V$_\text{Te}^{×}$ (next to 3 Cd and 1 Pb) in orthorhombic Cd$_{2}$PbTe$_{3}$ in #31 (24-site supercell, all Δμ = 0 relative to the elemental phases) was studied in DFT (PBEsol), where its E$_{form}$ equals 2.4 eV. Within PET-OMat-S (machine-learned potential), V$_\text{Se}^{×}$ in tetragonal Cd$_{4}$S$_{3}$Se in #115 (32-site supercell, all Δμ = 0 relative to the elemental phases) is found to have an E$_{form}$ of 2.7 eV. Within r2SCAN+rVV10, Co$_\text{Ru}^{×}$ in cubic CoRuMgSi in #216 (32-site supercell, all Δμ = 0 relative to the elemental phases) is found to have an E$_{form}$ of 0.3 eV. V$_\text{Ba}^{×}$ in rhombohedral Ga$_{5}$Ba$_{6}$O in #167 (24-site supercell, all Δμ = 0 relative to the elemental phases) was studied in SOGGA11 (remark: doubtful: it includes the strain energy of another functional's geometry), where its E$_{form}$ equals 0.6 eV. Within r2SCAN meta-GGA, V$_\text{O}^{×}$ (next to 4 Ga) in tetragonal Ga$_{5}$ZnO$_{8}$ in #119 (28-site supercell, all Δμ = 0 relative to the elemental phases) is found to have an E$_{form}$ of 4.1 eV. V$_\text{Cs}^{×}$ in monoclinic BaCs$_{2}$I$_{4}$ in #12 (28-site supercell, all Δμ = 0 relative to the elemental phases) was studied in DFT-LDA (remark: doubtful: it includes the strain energy of another functional's geometry), where its E$_{form}$ equals 4.3 eV. V$_\text{N}^{×}$ in trigonal Hf$_{3}$C$_{2}$N in #164 (54-site supercell, all Δμ = 0 relative to the elemental phases) was studied in PET-MAD-S 1.6 (machine-learned potential), where its E$_{form}$ equals 3.9 eV. Within DFT (PBEsol), Ge$_\text{Co}^{×}$ in tetragonal CoFe$_{6}$Ge in #123 (32-site supercell, all Δμ = 0 relative to the elemental phases) is found to have an E$_{form}$ of -0.7 eV. Hf$_\text{Sc}^{×}$ in hexagonal HfSc$_{2}$B$_{6}$ in #191 (27-site supercell, all Δμ = 0 relative to the elemental phases) was studied in r2SCAN+SOC (remark: doubtful: it includes the strain energy of another functional's geometry), where its E$_{form}$ equals -0.5 eV. Within DFT (PBEsol), Ni$_\text{Pt}^{×}$ (next to 3 In, 4 La, 1 Ni and 3 Pt) in trigonal In$_{2}$NiPt$_{3}$La$_{2}$ in #156 (32-site supercell, all Δμ = 0 relative to the elemental phases) is found to have an E$_{form}$ of 1.1 eV. V$_\text{O}^{×}$ (site 4 of 4) in monoclinic NbTaLu$_{2}$O$_{8}$ in #3 (24-site supercell, all Δμ = 0 relative to the elemental phases) was studied in HSE06 hybrid DFT, where its E$_{form}$ equals 6.4 eV. V$_\text{Ga}^{×}$ (next to 2 As and 2 Sb) in orthorhombic Ga$_{3}$InAs$_{3}$Sb in #38 (32-site supercell, all Δμ = 0 relative to the elemental phases) was studied in HSE06 hybrid DFT (remark: doubtful: it includes the strain energy of another functional's geometry), where its E$_{form}$ equals 3.2 eV.